## (001) KIrGe surface (space group P4/nmm, tetragonal), slab: large
BEEF-vdW, on RPBE's structures results
remark: relaxed again to a c axis 28% longer than its try's
BEEF-vdW-computed energy of adsorption for CO: -0.37 eV

## (001) CsRuIrAs<sub>2</sub> surface (space group I-4m2, tetragonal), slab: large
BEEF-vdW, on RPBE's structures results
BEEF-vdW-computed energy of adsorption for CO: -0.26 eV

## (010) ZrTaBC surface (space group Cmcm, orthorhombic), slab: large
BEEF-vdW, on RPBE's structures results
BEEF-vdW-computed energy of adsorption for CO: -1.56 eV